Calculated properties

Li3Hg in Fm-3m by DFT-r2SCAN → CIE 1976 lightness 96, a* value -2, b* (CIELAB color) 5, C* value in CIELAB color space 6
NiPdZnIn in F-43m by DFT-r2SCAN → CIE 1976 lightness 75, a* value -7, b* (CIELAB color) 3, C* value in CIELAB color space 7
V3Si2 in P4/mbm by DFT-r2SCAN → CIE 1976 lightness 77, a* value 0.00, b* (CIELAB color) 3, C* value in CIELAB color space 3
Sc5SbAs4 in I4/m by DFT-r2SCAN → CIE 1976 lightness 71, a* value 1, b* (CIELAB color) 1, C* value in CIELAB color space 1
La2Ir4InAs3 in P-4m2 by DFT-r2SCAN → CIE 1976 lightness 73, a* value 2, b* (CIELAB color) -1, C* value in CIELAB color space 2
YRhSb2 in P4/nmm by DFT-r2SCAN → CIE 1976 lightness 77, a* value 6, b* (CIELAB color) 4, C* value in CIELAB color space 7
PdAuSn4 in P4/mmm by DFT-r2SCAN → CIE 1976 lightness 87, a* value 2, b* (CIELAB color) 9, C* value in CIELAB color space 9
LaPd4In2Ga in R-3m by DFT-r2SCAN → CIE 1976 lightness 76, a* value 10, b* (CIELAB color) 9, C* value in CIELAB color space 14
TiCoB in P-62m by DFT-r2SCAN → CIE 1976 lightness 78, a* value -1, b* (CIELAB color) -1, C* value in CIELAB color space 2
InSn2Te3 in Immm by r2SCAN+rVV10 → CIE 1976 lightness 86, a* value -1, b* (CIELAB color) 4, C* value in CIELAB color space 4
cubic rhenium(VI) oxide in Pm-3m by DFT-r2SCAN → CIE 1976 lightness 77, a* value 32, b* (CIELAB color) 71, C* value in CIELAB color space 77
Ba2ZnGa4Al3 in P-4m2 by DFT-r2SCAN → CIE 1976 lightness 80, a* value -1, b* (CIELAB color) -2, C* value in CIELAB color space 3
Hf2N in P-3m1 by DFT-r2SCAN → CIE 1976 lightness 71, a* value -1, b* (CIELAB color) 2, C* value in CIELAB color space 2
PdAuGe2 in P-3m1 by DFT-r2SCAN → CIE 1976 lightness 88, a* value -3, b* (CIELAB color) 5, C* value in CIELAB color space 6
Cu3GaSe4 in I-42m by DFT-r2SCAN → CIE 1976 lightness 33, a* value 5, b* (CIELAB color) -23, C* value in CIELAB color space 23
Ba2AgIn3Al4 in P-4m2 by DFT-r2SCAN → CIE 1976 lightness 81, a* value 1, b* (CIELAB color) -1, C* value in CIELAB color space 2